| Formula | System | Functional | Average volume per atom [Å3/atom] |
|---|---|---|---|
| LN-type zinc metatitanate | -4.5% uniaxial deformation along [0001] | rigid-ion Morse (force field) | 9.9 |